Computed values

TiCu4ZnAl2 in P4/mmm
functional: MACE-MPA-0 (machine-learned potential)
V/N: 13.5 Å3/atom

InAl4N5 in R-3m, +1.6% biaxial strain in the (0001) plane
functional: r²SCAN
lattice parameter a: 2.989 Å
c lattice constant: 36.27 Å
calculated density: 5.198 g/cm³
mean nearest-neighbor separation: 2.085 Å
shortest In–X distance (X in the first shell): 2.265 Å
longest center-to-vertex distance in the In coordination polyhedron: 2.265 Å

BeCu2SiS4 in I-42m, +3% biaxial strain in the (100) plane
functional: HSE
calculated energy gap: 2.68 eV

NbCu2 in Immm, on the lattice of NbPd2
functional: DFT-LDA
DOS within ~0.2 eV of E_F: 0.776 states/eV per atom
mean Fermi velocity ⟨v_F⟩: 3.424 10⁵ m/s

ordered TiS0.4Se1.2Te0.4 in P3m1
functional: HSE
DOS within ~0.4 eV of E_F: 0.264 states/eV per atom

In2BiTe in R-3m
functional: PET-OMat-S (machine-learned potential)
bulk modulus B: 42 GPa

NbWRuCu in Pmm2
functional: GGA-PBEsol
lowest optical phonon frequency at Γ (imaginary shown as negative): 85.05 1/cm

Au2GeSSe2 in Cmc21
functional: PET-OMat-S (machine-learned potential)
remark: doubtful: it relaxed to a cell whose proportions differ from the given one's by over 8%
bulk modulus B: 7 GPa

Au3ZnAl2 in P4/mmm, on the lattice of Ni3ZnAl2
functional: r2SCAN+rVV10
calculated energy gap: 0.00 eV

FeNi5Te6 in R-3
functional: r²SCAN
remark: doubtful
calculated density: 8.082 g/cm³
mean nearest-neighbor separation: 2.667 Å
lattice parameter a: 7.012 Å
c lattice constant: 16.14 Å
average distance between Fe and its 8 nearest neighbours: 2.721 Å
average distance between Ni and its 8 nearest neighbours: 2.690 Å

ScIr2In in Fm-3m
functional: r²SCAN
resistivity ρ at 300 K: 7.7 μΩ·cm

LaAuZnAs2 in P3m1
functional: PET-OMat-S (machine-learned potential)
remark: doubtful: the cell is unstable against strain in DFT
elastic stiffness constant C11: 121.2 GPa
elastic stiffness constant C12: 42.12 GPa
elastic stiffness constant C13: 26.37 GPa
elastic stiffness constant C33: 91.09 GPa
elastic stiffness constant C44: -4.73 GPa

ordered Al0.25In0.375Ga0.375N in P3m1
functional: r²SCAN
calculated density: 5.901 g/cm³
mean nearest-neighbor separation: 1.967 Å
lattice parameter a: 3.291 Å
c lattice constant: 21.59 Å
average distance from the Al site to its 4 nearest neighbors: 1.952 Å

TiGe in Immm
functional: r²SCAN
lowest optical phonon frequency at Γ (imaginary shown as negative): -27.31 1/cm

HfTe in P-6m2
functional: GGA-PBEsol
bulk modulus B: 113 GPa

SrPdZn3 in I4mm
functional: r²SCAN
enthalpy of formation: -0.40 eV per atom

ScInSe2 in P63/mmc
functional: MACE-MPA-0 (machine-learned potential)
elastic stiffness constant C44: 21.12 GPa
Poisson's ratio (Voigt–Reuss–Hill average): 0.221
polycrystalline longitudinal sound velocity: 3.589 km s⁻¹
polycrystalline transverse sound velocity: 2.149 km s⁻¹
Θ_D (elastic): 239.1 K

Zn4AsPN6 in Cm
functional: vdW-DF3-opt1
calculated energy gap: 1.86 eV

MgMoN2 in P63/mmc, +4.5% biaxial strain in the (10-10) plane, other dimensions held
functional: DD-r2SCANH
calculated direct band gap: 2.078 eV

Ni3AuIn8 in Pm-3m
functional: GGA-PBEsol
remark: doubtful
ΔH_mix relative to AuIn2 (Fm-3m) and NiIn2 (Fm-3m): 7.719 meV atom⁻¹

TaNi2Ag in P4/mmm, on the lattice of VNi2Ag
functional: r²SCAN
DOS within ~0.2 eV of E_F: 0.650 states/eV per atom

ordered GaTa0.5Nb0.5O4 in P2
functional: r²SCAN
remark: without LO-TO splitting
top zone-centre optical mode: 835 1/cm

Hf6NiPt in Pm-3
functional: GGA-PBEsol
remark: without LO-TO splitting
top zone-centre optical mode: 210 1/cm

TaNbMo in I4/mmm
functional: BEEF-vdW
V/N: 17.4 Å3/atom